Simulation summary

With PET-MAD-S 1.6 (machine-learned potential), we obtain for a (11-20)-oriented α-molybdenum diboride surface (P6/mmm, no. 191) (d_slab = 10.6 Å) a surface energy per unit area of 1.98 J m⁻².
Calculations on a (11-20)-oriented surface of SiC (silicon carbide) (P3m1, no. 156) (d_slab = 9.3 Å) with r2SCAN (remark: doubtful: it includes the strain energy of another functional's geometry) yield a surface energy per unit area of 2.83 J m⁻². In experiments on SiC (phase not stated), the mean surface energy is 2.8 J/m² (ceramic).